We ran HSE06 on r²SCAN geometries on a Zn atom (neighbours O at 1.89 and 1.92 Å; nearest metal Zn at 2.45 Å; 2.24 Å from the defect) with the most spin in its sphere at an O vacancy holding one H (charge 0; as H on metal; the missing O was bonded to 1 In and 2 Zn; nearest metals Zn at 1.5 Å, Zn at 2.2 Å, In at 2.3 Å, Ga at 3.0 Å and Zn at 3.4 Å) in reduced-density amorphous InGaZnO4 (ρ = 5.53 g cm⁻³) (remark: a learned potential made the glass; it may ionize in a larger cell; this form is never the stable one in HSE06) and found that its local s spin magnetization inside the PAW sphere is 0.103 electrons, its spin-up minus spin-down p occupancy of the atom's PAW sphere is 0.064 electrons and its d spin density integrated over the atom's PAW sphere is 0.003 electrons.
We ran HISS on P on S's site in zinc-blende ZnS (space group F-43m) (net spin 0 μB at charge +3 and 1 μB at charge +2) (remark: it has rearranged away from the named sites; a lower electronic state was found; one charge is never the lowest (negative U); one vibration describes it poorly; such values missed their lab check) and found that its S (q = +3, from the q = +2 geometry) is 41, its effective phonon energy ħΩ in charge state +3, along the +3/+2 configuration coordinate is 34 meV, its S (q = +2, from the q = +3 geometry) is 100, its effective phonon energy ħΩ in charge state +2, along the +3/+2 configuration coordinate is 24 meV and its PL band width W(0 K) for electron capture by the +3 state is 0.33 eV.
When Zr substitution at Mo paired with a neighbouring H adatom, free-standing 2D 2H-MoSe2 is calculated with r²SCAN+rVV10 (remark: the same atoms are lower as another defect; not checked against measurements), the formation energy when neutral (from hcp Zr, H2 gas and bcc Mo) is -0.37 eV.
When zinc on the aluminum sublattice at the As-core 30° Shockley partial dislocation in AlAs (aluminum arsenide) (space group F-43m) (Burgers vector 1/6⟨112⟩, line along ⟨110⟩, glide plane (111), core structure: glide set, with its core atoms paired along the line, one defect per 16.1 Å of line) is calculated with dielectric-dependent r²SCAN hybrid on r²SCAN geometries (remark: the same calculation in r2SCAN missed its lab check in Si; includes the potential of a charged line, which depends on the cell), the dislocation binding energy of the defect with charge -1, positive if attractive is 0.41 eV.
When the conversion of surface-bound HCOOH to surface-bound COOH and one H adatom on Rh(211) with acac preadsorbed at an areal density of 1.7 nm⁻² (1.78 nm² cell, acac: acetylacetonate) is calculated with harmonic transition-state theory on optB88-vdW//rev-vdW-DF2 (remark: the same calculation in rev-vdW-DF2 missed its lab check on clean surfaces' barriers; any barrier to entering the layer is left out; no saddle, as the path falls straight to the products), the log10 of the reactive uptake coefficient at 300 °C, excluding site blocking by the layer is 0.0.
We ran DFT (PBEsol) on the band of the C-H stretch of CH3 bonded to Mo (one mode per cell) at the reacting site after the step O-MoCl4* + AlMe3 → O-MoMeCl3* + AlMe2Cl (earlier: MoCl5 binds at O-H and loses Cl as HCl) on α-cristobalite SiO2(101) with 4.9 single silanols per nm² (1.6 nm² cell) (remark: the product may have lower forms) and found that its d_avg of the bonds involved in the stretching mode is 1.103 angstrom.
We ran PBEsol ΔSCF on r²SCAN+rVV10 geometries on a surface Ti atom (bonded to 5 O, and to C of the adsorbate; 0.7 Å below the adsorbate-free surface's top heavy atom) beside intact adsorbed AlMe3 on bare anatase TiO2(101) (coverage 0.86 per nm²) (remark: its lab check passed, but had no case like this; less sure, as electrons probably drifted into a level that the hole pulls down; less sure for a transition metal in a compound) and found that its Ti 2p3/2 binding energy shift relative to the substrate peak is -0.10 eV.
When the C self-interstitial complexed with the C self-interstitial (C_i–C_i) in 4H-silicon carbide (most favourable atomic arrangement for each defect charge) is calculated with hybrid DFT (HSE06) (remark: not checked against measurements), the algebraically smallest eigenvalue of P_ij, the elastic dipole tensor, in the 0 charge state (positive if the crystal expands) is 12.7 eV, the middle principal value of the elastic dipole tensor P_ij at q = 0 (positive = expands the crystal) is 17.0 eV and the largest principal value of the elastic dipole tensor in charge state 0 (positive for lattice expansion) is 63.9 eV.
When Te at the coincidence interface of Cu(111) with β-Si3N4(0001) (one solute atom per 0.50 nm², matched at 9:1 surface cells, rotated by 0°, Si3N4 strained by -0.3% and -0.3%) is calculated with DFT (r2SCAN) (remark: this method missed its lab check; an idealized interface, with no sites tried inside the Si3N4; the conductor would break within itself first; the fracture surfaces are metastable), the solute-induced change in the work of separation per solute atom in the Rice-Wang model, solute on the Cu side after fracture (negative = embrittling) is -2.24 eV and the change in work of separation per unit area (solute on the Cu fracture surface) is -0.72 J/m².
We ran ωB97M-V//ωB97X-D3(BJ) on gaseous NbCl4(NEtMe) (name: tetrachloro(ethylmethylamido)niobium) (remark: the ion is at best metastable) and found that its positive-ion energy change on relaxing from the neutral's geometry is -1.24 eV.
When IrCl(CO)3* → Ir(CO)3* + Cl* on Si-terminated IrSi(011) (b < a < c) with 7.6 Si nm⁻² preadsorbed (slab area 1.57 × 10⁻¹⁴ cm² per cell) is calculated with rev-vdW-DF2 (remark: this method missed its lab check on clean surfaces' barriers; an adsorbed state may be short-lived; it may split as it lands; no saddle, as the path falls straight to the products; the top lies below the separated reactants or products), the energy barrier of the proposed pathway from the adsorbed reactant is -0.07 eV.
When an O atom (bonded to 3 In and 1 Zn; 2.91 Å from the defect) at an O vacancy (charge +2; the missing O was bonded to 3 In and 1 Zn; nearest metals Zn at 2.1 Å, In at 2.5 Å, In at 2.6 Å, In at 2.8 Å and Zn at 3.1 Å) in amorphous In-Ga-Zn-O (In:Ga:Zn = 5:1:3) is calculated with HSE06 on r²SCAN geometries (remark: such values missed their lab check; a learned potential made the glass; includes a lasting rearrangement of the glass), the ¹⁷O quadrupole coupling C_Q (eQV_zz/h) is -3.40 MHz.
We ran LAK ΔSCF on r²SCAN geometries on an O atom (of a hydroxyl; neighbours In at 2.18 Å (which has 4 O), In at 2.23 Å (6 O), In at 2.32 Å (7 O); H at 0.980 Å; 0.98 Å from the defect) at interstitial H (charge -1; as a hydroxyl; nearest metals In at 2.6 Å, In at 2.8 Å, In at 2.8 Å, In at 2.8 Å and Ga at 2.8 Å) in amorphous ternary oxide containing indium and gallium in a mole ratio of 2 to 1 (remark: a learned potential made the glass; metals trap two of the electrons, and in HSE06 such forms are almost never as stable as charge +1; includes a lasting rearrangement of the glass; without the cell's charged background, about 0.2 eV higher per unit of positive charge) and found that its ΔE_B(O 1s) with respect to the pristine-film O average is 0.72 eV.
When an O atom (bonded to 3 Ga; 2.25 Å from the defect) at interstitial H (charge -1; as H on metal; nearest metals Ga at 1.6 Å, Ga at 2.3 Å, Ga at 2.5 Å, Ga at 2.7 Å and Ga at 3.0 Å) in amorphous In-Ga-Zn-O (In:Ga:Zn = 2:3:1) is calculated with DFT (r2SCAN) (remark: such values missed their lab check; a learned potential made the glass; usually not the lowest form at this charge), the ¹⁷O quadrupole coupling C_Q (eQV_zz/h) is 5.45 MHz and the quadrupolar asymmetry parameter η_Q is 0.53.
When gaseous HCOCl (name: formyl chloride) is calculated with G0W0@ωB97X-D3(BJ)//ωB97X-D3(BJ), the negative of the energy of occupied level 1 relative to vacuum, counted from the highest, degenerate levels grouped is 11.8 eV, the negative of the energy of occupied level 2 relative to vacuum, counted from the highest, degenerate levels grouped is 12.5 eV, the negative of the energy of occupied level 3 relative to vacuum, counted from the highest, degenerate levels grouped is 12.5 eV, the negative of the energy of occupied level 4 relative to vacuum, counted from the highest, degenerate levels grouped is 15.8 eV, the negative of the energy of occupied level 5 relative to vacuum, counted from the highest, degenerate levels grouped is 16.7 eV and the negative of the energy of occupied level 6 relative to vacuum, counted from the highest, degenerate levels grouped is 17.6 eV.
We ran ωB97M-V/C-PCM//B3LYP-D4 on silicon nitride Si-N scission by OH⁻ with N(CH3)4⁺ (aqueous, cluster model Si(NH2)(OH)2-N(SiH3)2) (with 3 extra water molecules treated explicitly, 1 mol L⁻¹ preassembled etchant, via an associative pathway) (remark: this method missed its lab check) and found that its G_rel of the reactant complex (RC) at 25 °C, with the infinitely separated reactants set to zero is -20.6 kJ mol⁻¹, its ΔG_TS1 relative to the sum of the isolated reactants (Si–O bond making, T = 25 °C) is 32.9 kJ mol⁻¹, its Gibbs free energy of the first intermediate (adduct) relative to the separated reactants at 25 °C is 8.4 kJ mol⁻¹, its relative Gibbs energy of TS2 (hydrogen transfer, 25 °C, separated reactants as zero) is 33.0 kJ mol⁻¹, its relative Gibbs energy of the adduct INT2 (25 °C, separated reactants as zero) is -5.5 kJ mol⁻¹ and its free energy of adduct intermediate IM3 with respect to the isolated reactants at 25 °C is -5.1 kJ mol⁻¹.
We ran RPBE on Pd2Si (palladium silicide) (space group P-62m) (Fe2P-type, uniaxial tension along [10-10], other stress components relaxed) (remark: past the first instability in r2SCAN) and found that its true stress in tension at 20% strain is 10.2 GPa, its true stress in tension at 22.5% strain is 10.4 GPa, its true stress in tension at 25% strain is 10.5 GPa and its true stress in tension at 27.5% strain is 10.6 GPa.
When Ta(NMe2)5 adsorbed on hydroxylated monoclinic HfO2(001), with 7.6 bridging OH per nm² (coverage 0.95 per nm², intact) is calculated with r²SCAN+rVV10, the sum of the net atomic Bader charges over the adsorbate is 0.02 e and the adsorbate-induced shift of the vacuum level is -0.50 eV.
When SiCl3N(CH3)2* → N(CH3)2* + SiCl3* on the Si-terminated ZrSi2(021) surface (c < a < b) is calculated with rev-vdW-DF2 (remark: not checked against measurements), the reaction energy relative to isolated adsorbed species, without coadsorbate interactions is -1.30 eV.
When the ligand transfer F* + SiI4 → I* + SiFI3, which hands I to a top La atom (originally bonded to 9 F) on LaF3 surface with (0001) orientation (periodic surface cell, 1.33 nm² in area) is calculated with RPBE//r²SCAN+rVV10 (remark: not checked against measurements), the E_ads before reaction (negative = bound) is 0.38 eV.
We ran DFT (PBEsol) on Nb4 adsorbed on single-layer 1T-HfS2 (best structure from the search, no reaction with the substrate) (remark: the same calculation in r2SCAN+rVV10 missed its lab check; rests on an intact structure that is metastable against reacting with the surface; the program warned about an electronic state) and found that its binding energy per atom relative to free atoms (positive = bound) is 5.99 eV.
We ran TASK on arsenic vacancy near the interface of (110)-oriented In0.5Ga0.5As with Al2O3 (3.1 Å into the In0.5Ga0.5As from interface 1, the upper (110) face of In0.5Ga0.5As against Al2O3, site bonded to 2 Ga + 2 In) (remark: one site in one model; includes a wider rearrangement of the stack; not converged with the cell's size; the same calculation in HSE06 missed its lab check) and found that its defect effective U parameter centered on charge state +1 is 1.19 eV, its defect effective U parameter centered on charge state 0 is 0.11 eV, its defect effective U parameter centered on charge state -1 is 0.56 eV and its defect effective U parameter centered on charge state -2 is 0.09 eV.
When the reaction Al-O + H2 → Al-H + H-O of one molecule with one Al-O bond in a-LaAlO3 (local environment of one typical 1.78 Å bond: 4 O around the attacked Al, 2 Al and 1 La around the leaving O, whose remaining bonds make 114° and 122° with that bond) is calculated with transition-state theory on r²SCAN+rVV10 (remark: not checked against measurements; a learned potential made the glass; other bonds change too; includes the molecule's move from another atom, where it may react more easily; no tunnelling or back reaction), the log₁₀(k_0/s⁻¹) at 25 °C, with the zero-point term absorbed into the prefactor k_0 is 12.2, the log₁₀(k_0/s⁻¹) at 400 °C, with the zero-point term absorbed into the prefactor k_0 is 12.3 and the log₁₀(k_0/s⁻¹) at 900 °C, with the zero-point term absorbed into the prefactor k_0 is 12.3.
When the gas-phase protolysis MoOCl3 + HCOOH → MoO(HCOO)Cl2 + HCl is calculated with ωB97X-D3(BJ), the d(Mo–O) of the new bond in the first product is 2.12 angstrom, the Mayer bond order between the newly bonded Mo and O atoms in the first product is 1.05, the Hirshfeld charge q(Mo) in the first product is 0.80 e, the newly formed H–Cl bond distance in product 2 is 1.28 angstrom and the H-Cl Mayer BO (bond formed, product 2) is 0.99.
We ran r²SCAN+rVV10 on rock salt ZnO with Na on 4.17% of the cation sites and Y on 4.17% of the cation sites (stress-free, one quasi-random Zn44Na2Y2O48 cell) (remark: the same calculation in HSE06 missed its lab check) and found that its calculated bandgap (counting any defect levels) is 1.71 eV.
We ran ωB97M(2) with measured sublimation enthalpies on the reaction Ir(MeCp)(chd)(g) + 41/3 O2(g) → Ir(s) + 12 CO2(g) + 25/6 H2(g) + 10/3 H2O(g) (chd: 1,3-cyclohexadiene) (remark: the same calculation in ωB97M-V missed its lab check) and found that its reaction enthalpy ΔH at T = 298 K is -57.73 eV.
When a Ni cluster with 3 atoms on θ-TaN(0001), the next N sites being fully occupied by NH (non-reacted adsorption configuration) is calculated with RPBE (remark: the same calculation in r2SCAN+rVV10 missed its lab check; rests on an intact structure that is metastable against reacting with the surface; an idealized termination), the ΔE(upright or heaped − flat-lying) is 0.95 eV.
When an N atom (bonded to 2 C and Hf, and to Zr of the surface; one of 2 alike) of intact adsorbed HfCp(NMe2)3 on hydroxylated m-ZrO2(-111) at a bridging OH coverage of 4.5 nm⁻² (0.75 nm⁻² coverage) is calculated with PBEsol ΔSCF on r²SCAN+rVV10 geometries (remark: not checked against measurements; partly dissociated, with a bond stretched by over 18%; at best metastable, as a reacted form is lower; a bond of the surface opens), the N 1s core-level shift (CLS) vs. N bonded to 2 C and Hf in gas-phase CpHf(NMe2)3, averaged over 3 such atoms is -0.39 eV.
We ran HSE06-D3(BJ)//r²SCAN+rVV10 on the etch step (*NH)(*O)Si(OH)2 + H2O(g) + H2O(g) → (*NH)Si(OH)3 + *OH + H2O(g) (H2O breaking the Si-O back bond, with a second H2O as the proton's relay; once the site has reacted with 1 H2O) on amorphous Si2N2O with 1.7 NH2, 3.4 OH and 3.4 NH per nm² (at the Si that starts bonded to O at 1.62, O at 1.63, O at 1.66 and N at 1.71 Å, whose 1.66 Å bond breaks, 1.18 nm² cell) (remark: not checked against measurements; a better way to the gas may need less; its edge-sharing tetrahedra may be unusually reactive; one patch of a glass that a learned potential made; one site of one small amorphous model; the surface is metastable, as it has a lower form) and found that its E_des of the gaseous product is 0.60 eV.
When a C atom (bonded to 3 H and C; one of 9 alike) of intact adsorbed Ta(NtBu)(NEt2)3 on bare NiSi(010), in the setting Pnma, whose b is the shortest axis (coverage 0.44 per nm²) is calculated with r²SCAN ΔSCF on r²SCAN+rVV10 geometries (remark: not checked against measurements; the thin slab distorts; the surface is metastable, as it has a lower form), the core-level C 1s binding-energy shift (relative to C bonded to 3 H and C in gaseous Ta(NtBu)(NEt2)3, a mean over 9 such atoms, after adding the adsorbate-free surface's work function) is 0.37 eV, the initial-state part of the C 1s shift (relative to C bonded to 3 H and C in gaseous Ta(NtBu)(NEt2)3, a mean over 9 such atoms, after adding the adsorbate-free surface's work function) is 1.40 eV and the final-state (screening) part of the C 1s shift (relative to C bonded to 3 H and C in gaseous Ta(NtBu)(NEt2)3, a mean over 9 such atoms, after adding the adsorbate-free surface's work function) is -1.03 eV.
We ran ωB97X-D3(BJ) on the formation of NiHF(CO)3 from Ni(CO)3 and HF by gas-phase oxidative addition (remark: the path may end in a higher isomer of the product) and found that its product F-H distance for the bond that was broken is 3.28 angstrom, its F–H Mayer bond order in the product (broken bond) is 0.03, its Ni–F internuclear separation for the product's new bond is 1.84 angstrom, its Ni–F Mayer bond order in the product (new bond) is 0.74, its Ni–H internuclear separation for the product's new bond is 1.44 angstrom and its Ni–H Mayer bond order in the product (new bond) is 0.84.
We ran HSE06 on r²SCAN geometries on the 81 O atoms in amorphous ternary oxide containing indium and zinc in a mole ratio of 1 to 3 (defect-free quenched configuration #6) (remark: such values missed their lab check; a learned potential made the glass) and found that its average absolute nuclear quadrupole coupling constant C_Q of ¹⁷O across all sites is 2.64 MHz, its mean abs(C_Q) of ¹⁷O (10 sites, O–metal CN = 3) is 3.84 MHz and its mean abs(C_Q) of ¹⁷O (71 sites, O–metal CN = 4) is 2.47 MHz.